{"formula": "FeRhIr intermetallic", "sg": "No. 156", "xc": "r2SCAN", "ΔE_f [eV/atom]": -0.06}